Simulation summary

When the splitting of adsorbed H₂ into 2 adsorbed hydrogen atoms on the rhodium (111) surface carrying 4.0 CHC species per square nanometer (simulation cell of 1.01 nm² in the surface plane) is calculated with RPBE//rev-vdW-DF2 (remark: not checked against measurements; the surface itself rearranges; an adsorbed state may be short-lived), the reaction energy (each species adsorbed separately) is -0.81 eV.
We ran rev-vdW-DF2 on the CH₂CCH* → CH₂CC* + H* step on a η2-CuAl(001) slab with Al/Cu termination, Miller indices referred to axes b < c < a (remark: not checked against measurements) and found that its reaction energy (each species adsorbed separately) is 0.57 eV.